* reduced-density amorphous InGaZnO4 (ρ = 5.53 g cm⁻³), Zn atom (bonded to 4 O; to 5 O without the defect; 3.78 Å from the defect) at interstitial H (charge -1; as a hydroxyl; nearest metals Zn at 2.3 Å, In at 2.6 Å, Zn at 2.9 Å, In at 2.9 Å and Ga at 2.9 Å): HSE06 on r2SCAN geometries (remark: such values missed their lab check; a learned potential made the glass; metals trap two of the electrons, and in HSE06 such forms are almost never as stable as charge +1) C_Q(⁶⁷Zn) 28.3 MHz